First-principles data

At the MACE-MPA-0 (machine-learned potential) level, Ga5Al3N7As (P3m1) shows a lowest zone-centre optic mode frequency (negative when imaginary) of 44.99 cm^-1.
According to r²SCAN+D3(BJ), BiSb3SeTe5 (Pm) (remark: doubtful: the gap is so narrow that the bands may be inverted) has a directionally averaged hole effective mass (harmonic mean) of 0.106 m₀.
At the PBEsol level, BaAgCl6 (R-3m) shows a second-order elastic constant C33 of 74.76 GPa, a second-order elastic constant C44 of 11.35 GPa, a VRH Poisson's ratio of 0.366, a polycrystalline longitudinal sound velocity of 3.261 km s⁻¹, a polycrystalline transverse sound velocity of 1.501 km s⁻¹ and a Debye temperature from elastic constants of 172.0 K.
According to r2SCAN, LiNiTe2 (R-3m) has a density of states within about 0.2 eV of the Fermi energy of 0.731 states/eV per atom, a ⟨vF⟩ of 4.044 10⁵ m/s, a direction-averaged Drude plasma frequency of 4.348 eV, a Drude ħω_p (ab-plane component) of 4.737 eV, a Drude ħω_p (c-axis component) of 3.440 eV and a directionally averaged resistivity–mean free path product of 12.86 10⁻¹⁶ Ω m².